DFT results

Q: What does r2SCAN give for NbWB (#63)?
A: The calculated density is 12.33 g cm⁻³, the decomposition energy ΔE_d (compound minus competing phases) is 18 meV atom⁻¹, the atomization energy per atom is 7.42 eV atom⁻¹ and the electronic DOS g(E_F) is 0.30 per eV per atom.

Task: estimate the r2SCAN result for Ca3GdPd11AuO16 (#8).
Answer: calculated density 8.06 g cm⁻³, decomposition energy ΔE_d (compound minus competing phases) 53 meV atom⁻¹ and atomization energy per atom 4.59 eV atom⁻¹

Task: estimate the r2SCAN result for MgTi4Ni5Pd10 (P4/m).
Answer: calculated density 9.51 g cm⁻³, decomposition energy ΔE_d (compound minus competing phases) 42 meV atom⁻¹, atomization energy per atom 4.77 eV atom⁻¹ and electronic DOS g(E_F) 0.35 per eV per atom

Q: What does SCAN give for Ba3SiTe3Se2 (#56)?
A: The calculated density is 5.11 g cm⁻³.

Task: estimate the r²SCAN+rVV10 result for KNa(HNO3)4(NO3)2 (#1).
Answer: calculated density 2.13 g cm⁻³, decomposition energy ΔE_d (compound minus competing phases) 14 meV atom⁻¹ and atomization energy per atom 3.73 eV atom⁻¹

Q: What does r2SCAN give for Rh2O3(II)-type aluminum oxide?
A: The calculated density is 4.07 g cm⁻³, the decomposition energy ΔE_d (compound minus competing phases) is 101 meV atom⁻¹ and the atomization energy per atom is 6.35 eV atom⁻¹.
As measured, Al2O3 (phase not stated) has a cohesive energy of 734.05 kcal/mol (enthalpy of atomisation at 298.15 K). As measured, Al2O3 (sapphire, R-3c) has a density of 3.98 g/cm³ (293 K).

Q: What does r2SCAN give for MnPd2 (Pnma)?
A: The calculated density is 9.96 g cm⁻³, the decomposition energy ΔE_d (compound minus competing phases) is -13 meV atom⁻¹, the atomization energy per atom is 4.26 eV atom⁻¹ and the electronic DOS g(E_F) is 0.20 per eV per atom.

Task: estimate the r²SCAN+rVV10 result for Bi2S (#164).
Answer: calculated density 8.34 g cm⁻³, decomposition energy ΔE_d (compound minus competing phases) 40 meV atom⁻¹, atomization energy per atom 2.94 eV atom⁻¹ and electronic DOS g(E_F) 0.06 per eV per atom

Task: estimate the r2SCAN result for Ti7B4C5 (#166).
Answer: calculated density 4.77 g cm⁻³, decomposition energy ΔE_d (compound minus competing phases) 13 meV atom⁻¹, atomization energy per atom 6.98 eV atom⁻¹ and electronic DOS g(E_F) 0.22 per eV per atom

Q: What does r2SCAN give for Ni3Pt6InSn2Sb6 (#63)?
A: The calculated density is 11.58 g cm⁻³, the decomposition energy ΔE_d (compound minus competing phases) is 14 meV atom⁻¹, the atomization energy per atom is 4.47 eV atom⁻¹ and the electronic DOS g(E_F) is 0.41 per eV per atom.

Q: What does r2SCAN give for Zr3B4Bi2 (P-6m2)?
A: The calculated density is 8.12 g cm⁻³, the atomization energy per atom is 5.91 eV atom⁻¹ and the electronic DOS g(E_F) is 0.243 per eV per atom.

Task: estimate the r²SCAN+rVV10 result for SrPr2Sc2O7 (Cmc21).
Answer: calculated density 5.68 g cm⁻³ and decomposition energy ΔE_d (compound minus competing phases) 14 meV atom⁻¹

Q: What does r2SCAN give for nickel digermanide (#225)?
A: The calculated density is 7.38 g cm⁻³, the decomposition energy ΔE_d (compound minus competing phases) is 59 meV atom⁻¹, the atomization energy per atom is 4.24 eV atom⁻¹ and the electronic DOS g(E_F) is 0.34 per eV per atom.

Task: estimate the r²SCAN+rVV10 result for Mg2ZnO3 (#36).
Answer: calculated density 3.83 g cm⁻³, decomposition energy ΔE_d (compound minus competing phases) 87 meV atom⁻¹ and atomization energy per atom 4.79 eV atom⁻¹

Q: What does r2SCAN give for Ti6InGa2 (C2/m)?
A: The calculated density is 5.87 g cm⁻³, the decomposition energy ΔE_d (compound minus competing phases) is 22 meV atom⁻¹, the atomization energy per atom is 4.38 eV atom⁻¹ and the electronic DOS g(E_F) is 0.62 per eV per atom.

Task: estimate the r2SCAN result for LiGeSiN3 (#9).
Answer: calculated density 3.99 g cm⁻³, decomposition energy ΔE_d (compound minus competing phases) 4 meV atom⁻¹ and atomization energy per atom 4.95 eV atom⁻¹

Task: estimate the r2SCAN result for TiGe2N4 (#11).
Answer: calculated density 4.58 g cm⁻³ and atomization energy per atom 5.10 eV atom⁻¹

Q: What does r2SCAN give for CsKBa5Nb8O26 (P4/mmm)?
A: The calculated density is 5.14 g cm⁻³, the decomposition energy ΔE_d (compound minus competing phases) is 35 meV atom⁻¹ and the atomization energy per atom is 6.38 eV atom⁻¹.

Task: estimate the r2SCAN result for La2Be31Si2 (#174).
Answer: calculated density 2.83 g cm⁻³, decomposition energy ΔE_d (compound minus competing phases) 112 meV atom⁻¹, atomization energy per atom 3.87 eV atom⁻¹ and electronic DOS g(E_F) 0.16 per eV per atom

Q: What does r2SCAN give for LaRhSn (#189)?
A: The calculated density is 8.66 g cm⁻³, the decomposition energy ΔE_d (compound minus competing phases) is -56 meV atom⁻¹, the atomization energy per atom is 5.15 eV atom⁻¹ and the electronic DOS g(E_F) is 0.83 per eV per atom.

Task: estimate the r²SCAN+rVV10 result for GdIn6GaSe20 (#4).
Answer: calculated density 5.26 g cm⁻³, decomposition energy ΔE_d (compound minus competing phases) 77 meV atom⁻¹ and atomization energy per atom 3.30 eV atom⁻¹

Q: What does r²SCAN+rVV10 give for SrLa5ZnW2O13Cl5 (#2)?
A: The calculated density is 6.38 g cm⁻³, the decomposition energy ΔE_d (compound minus competing phases) is 66 meV atom⁻¹ and the atomization energy per atom is 6.24 eV atom⁻¹.

Task: estimate the r2SCAN result for CeNiGa (#62).
Answer: calculated density 8.10 g cm⁻³, decomposition energy ΔE_d (compound minus competing phases) 26 meV atom⁻¹, atomization energy per atom 4.40 eV atom⁻¹ and electronic DOS g(E_F) 1.18 per eV per atom

Task: estimate the r²SCAN+rVV10 result for Tl4ZrS4 (#2).
Answer: calculated density 7.27 g cm⁻³, decomposition energy ΔE_d (compound minus competing phases) -23 meV atom⁻¹ and atomization energy per atom 4.03 eV atom⁻¹